DFT results

When non-crystalline Si2Te3 is calculated with r²SCAN (remark: a learned potential made the glass), the static k value is 11.4. When non-crystalline GeAsTe (atomic ratio Ge:As:Te = 27:34:39) is calculated with r²SCAN (remark: a learned potential made the glass), the static k value is 16.3. When non-crystalline Hf28.2Y3.4La2.7O65.6 is calculated with r²SCAN (remark: a learned potential made the glass), the static k value is 20.3. When non-crystalline Si–Ca–O–N (26.6 at.% Si, 14.3 at.% Ca, 41.9 at.% O and 17.1 at.% N) is calculated with r²SCAN (remark: a learned potential made the glass), the static k value is 9.14.